Computed values

| formula | space group | functional | formation energy [eV atom⁻¹] |
|---|---|---|---|
| ordered Hg0.6Zn0.4S0.4Te0.6 | Imm2, #44 | r2SCAN | -0.4 |